First-principles data

Compound & Space group & System & Theory & Result \\
\hline
Cd4HgSSe4 & Imm2 & (100) surface, 8.6 Å film & HSE06 & calculated E$_{g}$ (direct) 2.000 eV \\
MgCdZnSe3 & P3m1 & (11-20) surface, 4.2 Å film & r²SCAN & electron affinity χ 3.3 eV \\